{"compound": "ferroelectric orthorhombic HfO2", "system": "Si(Hf)-Ti(Hf) complex", "method": "HSE06", "E_bind for Si(Hf)⁺¹ + Ti(Hf)⁰ -> (Si(Hf)–Ti(Hf))⁺¹ (isolated defects minus complex) [eV]": 0.36, "E_bind for Si(Hf)⁰ + Ti(Hf)⁰ -> (Si(Hf)–Ti(Hf))⁰ (isolated defects minus complex) [eV]": 0.47, "E_bind for Si(Hf)⁰ + Ti(Hf)⁻¹ -> (Si(Hf)–Ti(Hf))⁻¹ (isolated defects minus complex) [eV]": 0.30, "E_bind for Si(Hf)⁻¹ + Ti(Hf)⁻¹ -> (Si(Hf)–Ti(Hf))⁻² (isolated defects minus complex) [eV]": 0.12, "E_bind for Si(Hf)⁻² + Ti(Hf)⁻¹ -> (Si(Hf)–Ti(Hf))⁻³ (isolated defects minus complex) [eV]": -0.03}